Within PBEsol, tetragonal PtCoMg2Sb2 (space group P-4m2, No. 115) (remark: doubtful) is found to have a mixing enthalpy with respect to F-43m MgCoSb and F-43m MgPtSb of -4.933 meV per atom.